Simulation summary

hfac* + NH3* → Hhfac* + NH2* on Rh(111), Hhfac: hexafluoroacetylacetone (enol), hfac: hexafluoroacetylacetonate
functional: harmonic transition-state theory on r²SCAN+rVV10//rev-vdW-DF2
remark: the same calculation in rev-vdW-DF2 missed its lab check on barriers; the slab's lower magnetic state isn't used
log10 of the backward rate constant in s⁻¹ (300 °C, per site at unit coverages): 8.0

Ru(0001) (clean surface), C atom (bonded to H and C, and to 3 Ru of the surface; one of 2 alike) of intact adsorbed C2H2, coverage 0.99 per nm²
functional: RPBE ΔSCF on r²SCAN+rVV10 geometries
core-level C 1s binding energy (from the Fermi level, calibrated to one measured line): 283.92 eV

gaseous NH3
functional: PBE0-D3(BJ)
N-H distance (centre to ligand): 1.012 Å
intrinsic atomic orbital charge on the central N: -0.93 e
Bader charge on the central N: -1.07 e

amorphous mixed oxide of indium, gallium and zinc in the atomic proportions 3:1:2, Zn atom (bonded to 5 O; 3.56 Å from the defect) at an O vacancy (charge 0; the missing O was bonded to 2 In, 1 Ga and 1 Zn; nearest metals Ga at 1.5 Å, In at 1.9 Å, Zn at 2.0 Å, In at 2.6 Å and Ga at 3.0 Å)
functional: HSE06 on r²SCAN geometries
remark: such values missed their lab check; a learned potential made the glass; the sign means little, as η is near 1
quadrupole coupling C_Q of ⁶⁷Zn: 13.0 MHz

V_O defect in amorphous InGaZnO4 generated with a cooling rate of 270 K/ps, 168-atom sample no. 7
functional: DFT-r2SCAN
remark: a learned potential made the glass; not checked against measurements; the RPA puts such levels lower in energy; corrected for the glass's own relaxation
transition level below conduction band (+2/0, between each charge's most stable site): -0.46 eV

gaseous FeF3, name: iron trifluoride
functional: binary-encounter-Bethe (BEB) theory on Hartree-Fock orbitals with an ωB97M-V threshold
remark: not checked against measurements; Hartree-Fock's electronic state may differ from DFT's
electron-impact ionization rate coefficient (Maxwellian electrons, kT = 2 eV): 1.3e-17 m³/s
electron-impact ionization rate coefficient (Maxwellian electrons, kT = 3 eV): 2.2e-16 m³/s
electron-impact ionization rate coefficient (Maxwellian electrons, kT = 5 eV): 2.6e-15 m³/s
electron-impact ionization rate coefficient (Maxwellian electrons, kT = 10 eV): 2.2e-14 m³/s

an isolated pair of neutral Ba and Ir atoms, lowest electronic state found, spin-unrestricted
functional: scalar-relativistic r²SCAN
net number of unpaired spins (1 Å apart): 1
net number of unpaired spins (1.1 Å apart): 1
net number of unpaired spins (1.2 Å apart): 1
net number of unpaired spins (1.3 Å apart): 1
net number of unpaired spins (1.4 Å apart): 1
net number of unpaired spins (1.5 Å apart): 1

the gas-phase reaction Cd(NH2)2 → Cd(NH2) + NH2
functional: a collision-limit estimate on CCSD(T)//PBE0-D3(BJ)
remark: not checked against measurements
log10 of an upper bound on the high-pressure rate constant in s⁻¹ (200 °C): -14.0
log10 of an upper bound on the high-pressure rate constant in s⁻¹ (300 °C): -8.4
log10 of an upper bound on the high-pressure rate constant in s⁻¹ (400 °C): -4.6

BBr3 on Mo(110)
functional: rev-vdW-DF2
remark: some starts fell apart, so it may be short-lived
zero-point energy change on adsorption: 0.01 eV
net Bader charge on the adsorbate: -0.13 e
work function change on adsorption (one adsorbate per 1.12 nm²): -0.64 eV
highest harmonic wavenumber of the adsorbate: 797 cm-1

OH adsorbed on the clean m-HfO2(-111) surface, coverage 0.76 per nm², intact
functional: ωB97M-V//r²SCAN+rVV10
remark: not checked against measurements
adsorption energy (negative if bound): -1.93 eV

Ge-O bond breaking by F⁻(aq) in GeO2 modeled as a GeF3-OGe(OH)3 cluster, 3 further explicit waters, etchant at 1 mol/L, associative path
functional: r²SCAN-D4/SMD//B3LYP-D4
remark: this method missed its lab check; the change with temperature is unreliable
log10 of the Eyring rate per bond in s⁻¹ (80 °C, 1 mol/L of etchant): 7.3

Nd-doped monoclinic ZrO2 (P21/c) with Nd on 6.25% of cation sites and charge-compensating vacancies on 1.56% of O sites, stress-free, one quasi-random Zr30Nd2O63 cell
functional: r²SCAN+rVV10
mean Born effective charge of Nd: 4.16 e
mean Born effective charge of Zr: 5.28 e
mean Born effective charge of O: -2.64 e

amorphous indium zinc oxide with an atomic In:Zn ratio of 5:1, O atom (bonded to 3 In and 1 Zn; 3.66 Å from the defect) at interstitial H (charge +1; as a hydroxyl; nearest metals In at 2.5 Å, In at 2.6 Å, In at 2.7 Å, In at 2.9 Å and In at 3.0 Å)
functional: HSE06 on r²SCAN geometries
remark: such values missed their lab check; a learned potential made the glass
quadrupole coupling C_Q of ¹⁷O: 3.45 MHz

amorphous SiO2 with 4.1 OH/nm², reaction [C4H12NSi]* + Ru(chd)(CO)3 → [C4H12NSi]Ru(chd)(CO)2* + CO (Ru(chd)(CO)3 = tricarbonyl(1,3-cyclohexadiene)ruthenium) at a full inhibitor layer of bis(dimethylamino)dimethylsilane (bound by SiMe2(NMe2)2 + H* → SiC4H12N* + C2H7N; 2.1 per nm²), less one molecule per cell,, 1.45 nm² cell, gas at 10 Pa
functional: transition-state theory on rev-vdW-DF2//r²SCAN+rVV10
remark: not checked against measurements; an unconfirmed saddle; one patch of a glass that a learned potential made; the reference layer relaxed to a lower form; the slab has a lower form; with estimated vibrations
log10 of the rate constant of the reaction from the adsorbed state in s⁻¹ (250 °C): -4.8

CH3OH(ads) → CH2OH(ads) + H(ads) on the Pt(111) surface
functional: harmonic transition-state theory on RPBE//rev-vdW-DF2
log10 of the forward rate constant in s⁻¹ (200 °C): 6.6
log10 of the forward rate constant in s⁻¹ (300 °C): 7.7
log10 of the forward rate constant in s⁻¹ (400 °C): 8.4
log10 of the backward rate constant in s⁻¹ (300 °C, per site at unit coverages): 5.6
log10 of the reaction probability per collision from the gas (300 °C): -9.2

AlN(0001) with Al on-top site coverages θ(NH2) = 0.75 and θ(NH3) = 0.25, band of the wag of NH2 bonded to Al (mixed with the torsion of NH2 bonded to Al; motion of the slab's own bonds; the 3rd highest in wavenumber of 3 such; 6 modes per cell), 1.0 nm² cell
functional: DFT-PBEsol
remark: not checked against measurements; the slab has an unscreened polarization field; rough, from few k-points
infrared intensity (per cell, summed over both in-plane directions): 350 km/mol